DFT results

compound & space group & system & theory & remark & PAW-sphere p spin population of the atom [electrons] \\
\hline
α-Al2O3 & R-3c & Pt on Al's site, charge -2, spin 1/2, about C1 symmetry, nucleus: O with 3 Al at 1.76 to 1.89 Å and 1 Pt at 2.02 Å, 2.02 Å from the atom with the most spin & HSE & this charge is never the stable one & 0.021 \\